Computed values

crystal  symmetry  theory  bulk modulus [GPa]
GeBiTe₂  R3̄m, no. 166  PET-OMAD-S (machine-learned potential)  52
Al₄As₃P  P4̄3m, no. 215  GGA-PBEsol  76
K4AgAuP2  C2/m  GGA-PBEsol  26
HfZrSe₂Te₂  C2/m, no. 12  rev-vdW-DF2  29